At the PET-OMat-S (machine-learned potential) level, AgCo4Al3 (P3m1) (remark: without LO-TO splitting) shows a highest phonon wavenumber at q = 0 (without LO–TO splitting) of 374 cm⁻¹.
At the DFT-PBEsol level, AuZrSc4 (P4/mmm) (remark: without LO-TO splitting) shows a highest phonon wavenumber at q = 0 (without LO–TO splitting) of 195 cm⁻¹.
At the PET-OMat-S (machine-learned potential) level, Al3AuCoPdHf3 (P-6) (remark: without LO-TO splitting) shows a highest phonon wavenumber at q = 0 (without LO–TO splitting) of 322 cm⁻¹.
According to DFT-PBEsol, Cd2Zr5C3 (R-3m) (remark: without LO-TO splitting) has a highest phonon wavenumber at q = 0 (without LO–TO splitting) of 592 cm⁻¹.
At the DFT-r2SCAN level, Al8Mo (I4/mmm) (remark: without LO-TO splitting) shows a highest phonon wavenumber at q = 0 (without LO–TO splitting) of 340 cm⁻¹.
At the DFT-PBEsol level, TlLiKAs (R3m) (remark: without LO-TO splitting) shows a highest phonon wavenumber at q = 0 (without LO–TO splitting) of 391 cm⁻¹.
At the PET-OMat-S (machine-learned potential) level, Fe3PtCo4 (P4/mmm) (remark: without LO-TO splitting) shows a highest phonon wavenumber at q = 0 (without LO–TO splitting) of 292 cm⁻¹.
According to SevenNet-l3i5 (machine-learned potential), CrNb3N3 (Immm) (remark: without LO-TO splitting) has a highest phonon wavenumber at q = 0 (without LO–TO splitting) of 501 cm⁻¹.
At the PET-MAD-S 1.6 (machine-learned potential) level, Cd3Be2SSe4 (I-4m2) (remark: without LO-TO splitting) shows a highest phonon wavenumber at q = 0 (without LO–TO splitting) of 515 cm⁻¹.
At the PET-MAD-S 1.6 (machine-learned potential) level, Bi3Al3Pd (I4mm) (remark: without LO-TO splitting) shows a highest phonon wavenumber at q = 0 (without LO–TO splitting) of 315 cm⁻¹.
According to DFT-PBEsol, Fe3V (Pm-3n) (remark: doubtful; without LO-TO splitting) has a highest phonon wavenumber at q = 0 (without LO–TO splitting) of 365 cm⁻¹.
According to r2SCAN+D3(BJ), C6H2F4 (P21/c) (at 4 GPa) (remark: without LO-TO splitting) has a highest phonon wavenumber at q = 0 (without LO–TO splitting) of 3291 cm⁻¹.